compound  symmetry  functional  magnetic moment [μB per atom]
BaCaRuO₄  I4mm, #107  PBEsol  0.09